{"compound": "a free-standing (0001) film of 7 cation layers cut from wurtzite (P63mc) GaN", "system": "2×2 cell, with 3 × (OH⁻ added on the positive face and H⁺ added on the negative face), doped with 1 Y for Ga per 35 Å² cell, dopants in the outermost cation layer at the polarization's negative face", "method": "one-shot HSE06 on r2SCAN+rVV10 orbitals and geometries", "remark": "not checked against measurements", "solution energy (taking up rock-salt YN and giving off wurtzite GaN) [eV per Y]": 1.973}